{"compound": "monoclinic Sc₅GeSeS₄", "space_group": "C2/m", "method": "HSE06", "volume [Å³ per atom]": 20}
{"compound": "tetragonal Ti₄TaGe₅", "space_group": "P4/mmm", "method": "MVS", "density of states within about 0.2 eV of the Fermi level [states/eV per atom]": 0.604}